Calculated properties

Formula	Symmetry	System	Theory	Remark	Result
GaSb (F-43m) with a substitutional silicon concentration of 1.1×10²¹ cm⁻³ (6.25% of the antimony sublattice)	-	regular array of uncharged dopant atoms, r2SCAN+rVV10-optimized cell of the undoped host, spin-orbit effects omitted	TASK on r2SCAN geometries	not checked against measurements	valence-band shift ΔE_v relative to the undoped crystal, aligned at the host cores 0.093 eV; band-unfolding weight of the VBM state 99 %; Si character of the VBM 2.7 %; host-core-aligned shift of the conduction band minimum (CBM) with doping 0.113 eV; Bloch spectral weight of the CB edge 99 %; Si-projected weight of the conduction-band edge 2.3 %
shorted capacitor of polar (Pca21) Hf0.5Zr0.5O2 (001) on Ti-ended TiN(111) and under Ta(110)	-	8 cation planes thick, ordered alloy, rock-salt TiN and bcc Ta strained to fit the film, abrupt single-domain model, polarization counted from cubic fluorite, polarized toward the top interface, at the interface that the polarization points toward	r2SCAN+rVV10	not checked against measurements	density of atomic contacts across the interface between film-side Hf and electrode-side Ta 18.9 per nm²; length of the shortest contact between hafnium in the film and tantalum in the electrode 2.96 Å; average Hf–Ta contact length (Hf in the film, Ta in the electrode) 3.51 Å
monoclinic Ga2O3	-	Ni on the Ga site, octahedrally coordinated Ga site, q = +1, defect density 1e20 cm⁻³, without phonon-carrier scattering	PBEsol (partly with r2SCAN force constants) + T-matrix and Boltzmann transport	the same calculation in r2SCAN missed its lab check on dopants that give free carriers; the change in the bonds probably reaches beyond the atoms calculated	mean phonon-defect scattering rate at 1.5 THz (mass perturbation only) 0.012 ns⁻¹; mean phonon-defect scattering rate at 2 THz (mass perturbation only) 0.048 ns⁻¹; mean phonon-defect scattering rate at 3 THz (mass perturbation only) 0.22 ns⁻¹; mean phonon-defect scattering rate at 4 THz (mass perturbation only) 1.8 ns⁻¹; mean phonon-defect scattering rate at 6 THz (mass perturbation only) 2.1 ns⁻¹
amorphous In-Ga-Zn oxide (In:Ga:Zn = 1:3:6)	-	Zn atom (bonded to 4 O at 1.93 to 1.98 Å), defect-free, quenched sample 6	HSE06 on r2SCAN geometries	such values missed their lab check; a learned potential made the glass	⁶⁷Zn quadrupole coupling constant (C_Q) -16.5 MHz
*O3 → *O2 + *O on CO*-precovered Rh(111), 9.9 CO* nm⁻²	-	cell cross-section 1.01 nm^2	harmonic transition-state theory on rev-vdW-DF2	this method missed its lab check on clean surfaces' barriers; it may split as it lands	decadic logarithm of the forward rate coefficient in s⁻¹ at 200 °C 13.0; decadic logarithm of the forward rate coefficient in s⁻¹ at 300 °C 13.1; decadic logarithm of the forward rate coefficient in s⁻¹ at 400 °C 13.1
clean (001) face of HfO2 in the monoclinic phase	-	surface O atom (bonded to 4 Hf; 2.9 Å below the adsorbate-free surface's top heavy atom) beside reacted B2H6 (split into BH2 (on Hf and O) and BH4 (on Hf)), coverage = 0.95/nm2	r2SCAN on r2SCAN+rVV10 geometries	the surface is metastable, as it has a lower form; other products may be lower	Bader charge on O in the ground state -1.34 e; Bader charge of O with the core hole (hole charge included) -0.81 e
aqueous conversion of [Ru(NH3)4(H2O)2]⁴⁺ (octahedral, triplet) to [Ru(NH3)4(H2O)3]⁴⁺ (capped trigonal prismatic, singlet)	-	reaction balanced with liquid water	ωB97M-V/SMD//B3LYP-D4 with no outer waters	not checked against measurements	ΔG° at 25 °C 10.1 kJ mol⁻¹
reaction Hf(CH3OH)(MeCp)2N* → Hf(MeCp)2N* + CH3OH* on Hf/N-terminated HfN(100)	-	-	harmonic transition-state theory on RPBE//rev-vdW-DF2	-	decadic logarithm of the forward rate coefficient in s⁻¹ at 200 °C 11.4; decadic logarithm of the forward rate coefficient in s⁻¹ at 300 °C 11.6; decadic logarithm of the forward rate coefficient in s⁻¹ at 400 °C 11.7
amorphous Al3O3N network	-	reaction Al-O + NH3 → Al-NH2 + H-O of one molecule with one Al-O bond, lowest value found among bonds of this type	r2SCAN on r2SCAN+rVV10 geometries	the same calculation in r2SCAN+rVV10 missed its lab check on reaction energies; a learned potential made the glass; the search is unsure in glasses with a metal; the attacked bond doesn't fully break	ΔE_rxn (vs. free molecule + empty glass, negative = favourable) 0.36 eV
a-Si3N4 with NH2 and NH surface densities of 4.3 and 4.3 nm⁻²	-	band of the antisymmetric deformation of CH3 bonded to Si (6 modes per cell) at the reacting site after the step N-H* + SiMe3(NMe2) → N-SiMe3* + HNMe2, supercell cross-section 1.2 nm²	rev-vdW-DF2	such values missed their lab check in r2SCAN+rVV10; one small patch, and a learned potential made the glass; the product may have lower forms	harmonic band position averaged over modes with intensities as weights 1409 cm⁻¹
HfO2/SiO2 gate stack on Si(001)	-	Hf atom (bonded to 5 O at 1.91 to 2.51 Å and 1 Si at 3.08 Å; 2.0 Å from the defect's centre; 0.7 Å into the amorphous SiO2 from the SiO2/HfO2 interface nearest the channel's lower face) at an O vacancy (charge 0; 2.6 Å into the amorphous SiO2 from the SiO2/HfO2 interface nearest the channel's lower face) in a stack	hybrid DFT (HSE06)	one small model of the interface	Hf IAO charge (ground state) 1.50 e
reaction Ru(cyclo[C(CHCH3)CHCHCHCH])* → Ru* + cyclo[C(CHCH3)CHCHCHCH]* on Ru/Si-terminated CsCl-type RuSi(110) precovered with 12.3 Si per nm²	-	cell cross-section 0.97 nm^2	harmonic transition-state theory on rev-vdW-DF2	this method missed its lab check on clean surfaces' barriers; the surface itself rearranges	decadic logarithm of the forward rate coefficient in s⁻¹ at 200 °C 0.2; decadic logarithm of the forward rate coefficient in s⁻¹ at 300 °C 2.6; decadic logarithm of the forward rate coefficient in s⁻¹ at 400 °C 4.3; log10 of the reverse rate constant in s⁻¹ at 300 °C, per site at unit coverages 1.6
Ge dangling bond (backed by two Ge and one Si) with added NH2 near the interface of SiO2 on relaxed Si0.25Ge0.75(001)	-	0.5 Å from interface 2 on the Si0.25Ge0.75 side	hybrid DFT (HSE06)	one site in one model; shallow levels aren't counted; a lower structure may be missing	charge state stable throughout the band gap of Si0.25Ge0.75 0.00 e
O interstitial near the o-HfO2(100)/a-SiO2 interface	-	1.2 Å from interface 1 in a-SiO2, bonded to 2 O for q = +2 and to 1 Hf + 1 Si for q = -2	TASK	one site in one model; not converged with the cell's size; the same calculation in HSE06 missed its lab check	effective correlation energy U for defect charge q = -1 0.36 eV
pre-reaction complex of the gas-phase protolysis Ti(CH3O)3Cl + CH3OH → Ti(CH3O)4 + HCl	-	spin multiplicity 1	ωB97X-D3(BJ)	-	separation of the hydrogen and chlorine atoms between which the reaction forms a bond 2.59 Å; H–Cl Mayer BO (bond made in the reaction) 0.03
gaseous Ta(NEt)F3	-	name: (ethylimido)trifluorotantalum	binary-encounter-Bethe (BEB) theory on G0W0 levels//ωB97X-D3(BJ)	not checked against measurements	ionization rate constant K_iz for Maxwellian electrons at T_e = 2 eV 2.2e-16 m³/s; ionization rate constant K_iz for Maxwellian electrons at T_e = 3 eV 2e-15 m³/s; ionization rate constant K_iz for Maxwellian electrons at T_e = 5 eV 1.5e-14 m³/s; ionization rate constant K_iz for Maxwellian electrons at T_e = 10 eV 8.7e-14 m³/s
the reaction cyclo[CCCCHCHCH]* → CCHCHCHCC* on Si/Ti-terminated C54-TiSi2(131) (axes a < b < c)	-	-	r2SCAN+rVV10//rev-vdW-DF2	the same calculation in rev-vdW-DF2 missed its lab check	forward activation barrier from the adsorbed reactant 1.26 eV
amorphous In-Ga-Zn oxide (In:Ga:Zn = 3:2:1)	-	O atom (bonded to 2 In and 1 Ga; to 2 In, 1 Ga and 1 Zn without the defect; 3.62 Å from the defect) at an O vacancy holding one H (charge +1; as H on metal; the missing O was bonded to 1 In, 1 Ga and 1 Zn; nearest metals Ga at 1.7 Å, In at 2.0 Å, Zn at 3.2 Å, Ga at 3.2 Å and In at 3.7 Å)	DFT (r2SCAN)	such values missed their lab check; a learned potential made the glass; includes a lasting rearrangement of the glass	¹⁷O quadrupolar coupling constant C_Q 5.48 MHz; quadrupolar asymmetry parameter η_Q 0.37
α-cristobalite SiO2(101) with 4.9 single silanols per nm²	-	C atom (in C12H34HfN4; bonded to 3 H and N; C-N 1.45 Å) of reacted Hf(NEtMe)4 (turned into C12H34HfN4 (with H2 from the slab, on O)), coverage 0.61 per nm²	r2SCAN ΔSCF on r2SCAN+rVV10 geometries	not checked against measurements; other products may be lower	C 1s CLS referenced to C bonded to 3 H and N in free Hf(NMeEt)4, average of 4 like atoms 1.32 eV; initial-state part of the C 1s shift relative to C bonded to 3 H and N in gaseous Hf(NEtMe)4, a mean over 4 such atoms 1.81 eV; screening contribution to the C 1s CLS relative to gas-phase TEMAHf (C bonded to 3 H and N, averaged over 4 such atoms) -0.49 eV
decomposition of adsorbed Co(CH3N(CH3)CH2CHN(CH3)CH3)Cl2 into adsorbed CoCl2 and adsorbed CH3N(CH3)CH2CHN(CH3)CH3 on the Si-terminated (111) surface of CoSi2	-	-	harmonic transition-state theory on RPBE//rev-vdW-DF2	-	log10 of the reverse rate constant in s⁻¹ at 300 °C, per site at unit coverages 9.3
Ru2Al3	I4/mmm	vacancy-mediated migration of Nb, Al-site substitutional–vacancy pair, vacancy also on the Al site	PBEsol on r2SCAN geometries	not checked against measurements; a lower, disordered structure isn't counted	solute–vacancy binding energy (positive = attractive) 0.07 eV
cubic BAs	F-43m	Ti on the B site, q = -1, 2 unpaired spins, Ti relaxed into an interstitial-vacancy-like geometry	DFT (r2SCAN)	-	Ti self-force constant along the softest principal axis 16.8 eV/Å²; intermediate principal value of the onsite force-constant tensor Φ_ii of the titanium atom 20.5 eV/Å²; Ti self-force constant along the stiffest principal axis 20.5 eV/Å²
a-InGaZnO (In:Ga:Zn = 2:3:1)	-	Ga atom (bonded to 4 O; 3.88 Å from the defect) at an O vacancy holding one H (charge +1; as H on metal; the missing O was bonded to 2 In and 2 Ga; nearest metals Ga at 1.9 Å, Ga at 2.2 Å, In at 2.4 Å, In at 2.4 Å and Zn at 3.5 Å)	LAK on r2SCAN geometries	such values missed their lab check; a learned potential made the glass	⁷¹Ga quadrupole coupling C_Q (eQV_zz/h) 15.0 MHz
reaction Ru(cod)(CO)3* → Ru(cyclo[CCH2CH2CHCHCH2CH2CH])(CO)3* + H* on Ru(0001) precovered with 7.5 O per nm²	-	1.59 nm² cell, cod: 1,5-cyclooctadiene	optB88-vdW//rev-vdW-DF2	the same calculation in rev-vdW-DF2 missed its lab check on clean surfaces' barriers; a ligand is bound by another atom than usual	forward activation barrier from the adsorbed reactant 0.83 eV